Simulation summary

(111)-oriented bixbyite In2O3 with a bare surface, surface In atom (bonded to 5 O, and to F of the adsorbate; 1.2 Å below the adsorbate-free surface's top heavy atom; one of 4 alike) beside reacted MoF6 (split into F5MoO (with O from the slab, on In) and F (on In)), coverage 0.56 × 10¹⁴ cm⁻² by r2SCAN+rVV10 (remark: other products may be lower) → In-O bond length (min) 2.08 Å, longest In-O bond distance 2.24 Å, substrate–adsorbate bond distance d(In–F) 2.31 Å